DFT results

Task: estimate the HSE06 hybrid DFT result for oxygen vacancy near the a-HfO2/a-Al2O3 interface (a-HfO2 side, 4.1 Å from interface 2, site with 3 Hf nearest neighbors) (remark: one site in one model; the glass itself may hold the carrier; a lower structure may be missing; this method missed its lab check; includes rebonding).
Answer: vertical CTL (+2 → +1) referenced to the VBM of a-HfO2 5.54 eV, structural relaxation energy after vertical charging, q = +2 to q = +1 0.75 eV, vertical CTL (+1 → +2) referenced to the VBM of a-HfO2 3.53 eV, structural relaxation energy after vertical charging, q = +1 to q = +2 1.26 eV and ΔQ (+2/+1) 7.3 amu^½ Å

Q: What does HSE06 hybrid DFT give for a regular Hf atom (as a self-trapping site) near the interface of amorphous HfO2 on amorphous SiO2 (a-HfO2 side, 1.7 Å from interface 1, site with 6 O nearest neighbors) (remark: one site in one model; the glass itself may hold the carrier; this method missed its lab check; includes rebonding)?
A: The vertical CTL (-2 → -1) referenced to the VBM of a-HfO2 is 4.24 eV, the structural relaxation energy after vertical charging, q = -2 to q = -1 is 1.25 eV and the ΔQ (-1/-2) is 14.4 amu^½ Å.